Computed values

With HISS, we obtain for carbon replacing oxygen in monoclinic zirconium oxide (P21/c, No. 14) (on O bonded to 3 Zr at 2.09 Å on average, magnetization 1 μB per cell at charge +3 and 2 μB per cell at charge +2) (remark: it has rearranged away from the named sites; one charge is never the lowest (negative U); the spin is unsure; the host also self-traps holes; such values missed their lab check) a vertical emission energy if radiative (hole capture at charge +2) of 1.33 eV. With HSE06 hybrid DFT, we obtain for the vacancy-fluorine pair (Vac_Si–F_i) in 4H-silicon carbide (Si(h) site, total magnetization 0 μ_B (q = +1) and 1 μ_B (q = 0)) (remark: the same atoms are lower as another defect; the spin is unsure; such energies were too low in their lab check) a vertical emission energy if radiative (electron capture at charge +1) of 2.48 eV and a vertical photoionization energy (hole release from charge +1) of 0.66 eV. With DD-r2SCAN, we obtain for the titanium-vacancy pair (Ti_In–Vac_In) in bixbyite indium sesquioxide (on In bonded to 6 O at 2.18 Å on average and In bonded to 6 O at 2.19 Å on average, magnetization 1 μB per cell at charge -1 and 0 μB per cell at charge -2, not the lowest-energy form at charge -1) (remark: one charge is never the lowest (negative U); the host also self-traps holes; such values missed their lab check) a vertical emission energy if radiative (hole capture at charge -2) of 0.93 eV and a vertical photoionization energy (hole release from charge -1) of 3.26 eV. With DD-r2SCAN, we obtain for molybdenum replacing aluminum in α-aluminium oxide (spin magnetic moments of 3 and 2 μB in charge states 0 and -1, respectively) (remark: such values missed their lab check) a vertical emission energy if radiative (electron capture at charge 0) of 1.14 eV, a vertical photoionization energy (electron release from charge -1) of 3.57 eV, a vertical emission energy if radiative (hole capture at charge -1) of 6.58 eV and a vertical photoionization energy (hole release from charge 0) of 9.01 eV.